{"formula": "missing C atom near the SiO2/4H-SiC(1-100) interface", "case": "on the 4H-SiC side, 1.2 Å from interface 2, site with 4 Si nearest neighbors", "xc": "HISS", "remark": "one site in one model; shallow levels aren't counted; the carrier is trapped on other atoms nearby; involves a charge that breaks a bond of the interface's own", "q(E_F = E_VBM), 4H-SiC [e]": 2, "stable defect charge in the n-type limit (E_F = E_CBM) of 4H-SiC [e]": -2}